Simulation summary

the gas-phase dissociative ionization e⁻ + AlMe2(OH2) → AlMe2⁺ + H2O + 2 e⁻ was studied in PBE0-D3(BJ)//ωB97X-D3(BJ) (remark: not checked against measurements), where its thermodynamic threshold (T = 0 K) equals 6.71 eV.
dissociative ionization of gaseous PtCl(CO) by electron impact to give PtCl + CO⁺ + 2 e⁻ was studied in CCSD(T)//ωB97X-D3(BJ) (remark: not checked against measurements), where its thermodynamic threshold (T = 0 K) equals 16.58 eV.
the gas-phase dissociative ionization e⁻ + RuOCl → RuO⁺ + Cl + 2 e⁻ was studied in CCSD(T)//ωB97X-D3(BJ) (remark: not checked against measurements; some of this molecule's thresholds have a large triples correction; a ground state's spin is unsure; spin-contaminated), where its thermodynamic threshold (T = 0 K) equals 12.14 eV.
the gas-phase dissociative ionization e⁻ + SnCl3(NH2) → SnCl3 + NH2⁺ + 2 e⁻ was studied in CCSD(T)//ωB97X-D3(BJ) (remark: not checked against measurements), where its thermodynamic threshold (T = 0 K) equals 14.23 eV.
Within CCSD(T)//ωB97X-D3(BJ), the gas-phase dissociative electron attachment e⁻ + GaEtCl → GaEt + Cl⁻ (remark: not checked against measurements) is found to have a thermodynamic threshold (T = 0 K) of -0.57 eV.
Within CCSD(T)//ωB97X-D3(BJ), the gas-phase dissociative electron attachment e⁻ + SiMe2I2 → SiMe2I⁻ + I (remark: not checked against measurements) is found to have a thermodynamic threshold (T = 0 K) of 1.37 eV.
Within ωB97M-V//ωB97X-D3(BJ), the gas-phase dissociative electron attachment e⁻ + AsH2I → AsH2⁻ + I (remark: not checked against measurements) is found to have a thermodynamic threshold (T = 0 K) of 0.76 eV.
Within CCSD(T)//ωB97X-D3(BJ), the gas-phase dissociative electron attachment e⁻ + Re(O)Me → ReMe + O⁻ (remark: not checked against measurements; some of this molecule's thresholds have a large triples correction; includes a large, rough spin-orbit shift) is found to have a thermodynamic threshold (T = 0 K) of 5.05 eV.
Within ωB97M-V//ωB97X-D3(BJ), the gas-phase dissociative ionization e⁻ + SnH2Et → SnH2⁺ (as loosely held pieces) + C2H5 + 2 e⁻ (remark: not checked against measurements) is found to have a thermodynamic threshold (T = 0 K) of 9.26 eV.
the Ir⁻ + O channel of DEA to gaseous IrO was studied in r²SCAN-D4//ωB97X-D3(BJ) (remark: not checked against measurements; a ground state's spin is unsure), where its thermodynamic threshold (T = 0 K) equals 3.35 eV.
Within B2GP-PLYP-D3(BJ)//ωB97X-D3(BJ), dissociative ionization of gaseous InH3(PH3) into InH2(PH3) + H⁺ + 2 e⁻ by electron impact (remark: not checked against measurements) is found to have a thermodynamic threshold (T = 0 K) of 16.60 eV.
Within CCSD(T)//ωB97X-D3(BJ), the gas-phase dissociative ionization e⁻ + GaMe(OMe) → GaMe⁺ + OCH3 + 2 e⁻ (remark: not checked against measurements) is found to have a thermodynamic threshold (T = 0 K) of 10.23 eV.
the gas-phase dissociative ionization e⁻ + HtBu-amd → tBu-amd + H⁺ + 2 e⁻ (parent molecule: N,N'-di-tert-butylacetamidine) was studied in ωB97M-V//ωB97X-D3(BJ), where its thermodynamic threshold (T = 0 K) equals 17.63 eV.
Within r²SCAN-D4//ωB97X-D3(BJ), the gas-phase dissociative electron attachment e⁻ + SiH(NEt2) → SiH + NEt2⁻ (remark: not checked against measurements) is found to have a thermodynamic threshold (T = 0 K) of 3.20 eV.
Within r²SCAN-D4//ωB97X-D3(BJ), the gas-phase dissociative ionization e⁻ + Ga(allyl)Me → GaMe + allyl⁺ + 2 e⁻ (remark: not checked against measurements) is found to have a thermodynamic threshold (T = 0 K) of 9.10 eV.
Within r²SCAN-D4//ωB97X-D3(BJ), the gas-phase ion-pair formation e⁻ + Se(NMe2) → Se⁻ + NMe2⁺ + e⁻ (remark: not checked against measurements; a ground state's spin is unsure; the ion is taken intact, though it has a lower isomer) is found to have a thermodynamic threshold (T = 0 K) of 9.02 eV.